Computed values

[HSE] Ba2InLiO4 (space group I-4): computed Eg (direct) = 4.13 eV
[r²SCAN] Li2Mn2OSe2 (space group I4/mmm): computed Eg (direct) = 1.81 eV
[GGA-PBE] LaB3O6 (lanthanum metaborate) (space group R3): computed Eg (direct) = 4.55 eV
[HSE] K4Na2S3 (space group Ama2): computed Eg (direct) = 3.25 eV
[HSE] Zn2MoO4 (space group Imm2): computed Eg (direct) = 1.58 eV
[HSE] AgS2Ta (space group P6_3mc): computed Eg (direct) = 1.00 eV
[r²SCAN+U] Ca2F12Ni3 (space group R3): computed Eg (direct) = 1.17 eV
[HSE] Cr2O4Th (space group I4_1/a): computed Eg (direct) = 3.33 eV, density ρ = 7.68 g cm⁻³, decomposition energy ΔEd (compound minus competing phases) = 69 meV/atom